DFT results

Q: What does r2SCAN give for TiNb14In [P4/mmm]?
A: The C11 is 237 GPa, the C12 is 132 GPa, the C13 is 129 GPa, the C33 is 236 GPa, the C44 is 27.3 GPa and the C66 is 41.5 GPa.

Task: estimate the r2SCAN result for Ba4CaZn [P4/mmm].
Answer: net magnetic moment μ 0.00 Bohr magnetons per atom

Task: estimate the r2SCAN+rVV10 result for C18H11N3O2 [P1, No. 1].
Answer: mean Bader effective charge QB of C 0.12 e, mean Bader effective charge QB of H 0.09 e, mean Bader effective charge QB of O -0.51 e and mean Bader effective charge QB of N -0.72 e

Task: estimate the r2SCAN+SOC result for YTi2Co3 [P4/mmm].
Answer: magnetic anisotropy constant K -0.43 MJ/m³, magnetocrystalline anisotropy (MCA) -0.081 meV per magnetic atom and spin contribution to the magnetization 0.29 T

Task: estimate the r2SCAN+rVV10 result for AsCdTe3Tl [P2_1/m, No. 11].
Answer: formation enthalpy -0.24 eV atom⁻¹

Q: What does r2SCAN+U+rVV10 give for BrCl2CrTl [P4/mmm, No. 123]?
A: The Tl 6s PDOS at EF (states/eV/Tl atom) is 0.00, the Tl 6p PDOS at EF (states/eV/Tl atom) is 0.002, the Cr 3d PDOS at EF (states/eV/Cr atom) is 0.57, the Br 4p PDOS at EF (states/eV/Br atom) is 0.065 and the Cl 3p PDOS at EF (states/eV/Cl atom) is 0.047.

Q: What does r2SCAN give for CaRh6Se8 [R-3, No. 148]?
A: The imaginary dielectric function ε2 (interband only) at 0.5 eV is 23, the imaginary dielectric function ε2 (interband only) at 0.75 eV is 28, the imaginary dielectric function ε2 (interband only) at 1 eV is 18, the imaginary dielectric function ε2 (interband only) at 1.25 eV is 23, the imaginary dielectric function ε2 (interband only) at 1.5 eV is 19 and the imaginary dielectric function ε2 (interband only) at 2 eV is 17.

Task: estimate the r2SCAN+U+rVV10 result for Br6CrKMg [P-31c, No. 163].
Answer: electron density-of-states effective mass 14 m0, conduction band effective density of states Nc at 300 K 1.4e+21 per cm³, separation between the lowest conduction band and the next one of the same spin 0.00 eV, exchange splitting between the conduction band minima of the two spin channels 1.54 eV, effective mass (holes) 9.2 m0 and valence band DOS mass 9.2 m0